Compound & Symmetry & System & Functional & Remark & Result \\
\hline
Cd$_2$HgTe$_3$ & - & (100) surface slab, ~14 Å thick ({11-20} of the parent hexagonal lattice), outermost Te replaced by Se & r²SCAN & - & CBM depth below vacuum 4.3 eV \\
V2WSi2 & - & (100) film, about 10 Å thick (on the ordered crystal's own axes), with Nb for the outermost V & rev-vdW-DF2 & - & computed energy band gap 0.0 eV \\
Sn$_5$S$_8$Se$_2$ & P$\bar{3}$m1 & Br-for-S substitution (site 3 of 4), substituted fraction x = 1/24 & LDA & doubtful & net spin magnetic moment per cell 0.006 Bohr magnetons; highest spin moment of any atom 0.000 Bohr magnetons \\
In2PAs & Pmc21 & (010) surface, 21.9 Å film & r²SCAN & - & computed E$_g$^dir 0.804 eV \\
Mn$_5$BeTe$_6$ & Cm & - & PBEsol & not the ground state & net spin moment 2.0 μB per atom \\
Chevrel phase CaMo$_6$S$_8$ & - & I-for-S substitution (next to 1 Ca and 3 Mo), 12.5% I-doped & rev-vdW-DF2 & - & electronic DOS in a window of about ±0.4 eV centered on the Fermi energy 0.417 states/eV per atom \\
Au$_2$Ag$_3$ & C2/m & (001)-oriented surface, 9.1-Å-thick slab & PBEsol & - & computed energy band gap 0.0 eV \\
RuAsO$_4$ & I4$_1$md & S-for-O substitution (next to 2 As and 1 Ru), substituted fraction x = 1/16 & r²SCAN & - & c-axis lattice parameter 6.097 Å; average distance from the dopant site to its 3 nearest neighbors 2.214 Å; relative variation of the volume per atom 5.258 % \\
MgSnP & - & (100) surface slab, thickness: approx. 9 Å, indexing: ordered cell & PBEsol & - & computed energy band gap 0.0 eV \\
Ga$_3$NPAs & P3m1 & neutral Ga vacancy (site 4 of 6), periodic cell with 36 atoms & r²SCAN & - & highest spin moment of any atom 0.807 Bohr magnetons \\
Cd$_2$Ge$_2$PBi$_3$ & C2 & - & AM05 & doubtful: it includes the strain energy of another functional's geometry & formation energy per atom 0.2 eV/atom \\
CsCdBrCl2 & P4/mmm & - & LAK & - & computed energy band gap 2.3 eV \\
rhombohedral Sb2Te3 & R-3m & Bi substituting for Sb, 1 in 14 & r2SCAN+rVV10 & - & unit-cell parameter a 4.299 Å; c-axis lattice parameter 31.02 Å; average distance from the dopant site to its 6 nearest neighbors 3.145 Å; relative variation of the volume per atom 0.516 % \\
Sc$_4$Rh$_2$CoPd & R$\bar{3}$m & (10$\bar{1}$0)-oriented surface, 6.5-Å-thick slab & HISS & doubtful: it includes the strain energy of another functional's geometry & γ$_{surf}$ 1.8 J/m2 \\
Fe$_{13}$Co$_3$ & P4/mmm & - & r²SCAN & - & electronic DOS in a window of about ±0.4 eV centered on the Fermi energy 0.557 states/eV per atom; spin polarisation of the electronic states near the Fermi level -49.22 %; Hill shear modulus 93.41 GPa; Young's modulus E in the Hill approximation 241.5 GPa; elastic tensor component C$_{11}$ 278.5 GPa; elastic tensor component C$_{12}$ 152.2 GPa \\
chalcopyrite CuBSe$_2$ & I$\bar{4}$2d & Ag-for-Cu substitution, substituted fraction x = 1/10 & r²SCAN & - & unit-cell parameter a 5.328 Å; c-axis lattice parameter 9.653 Å; average distance from the dopant site to its 4 nearest neighbors 2.536 Å; relative variation of the volume per atom 1.385 % \\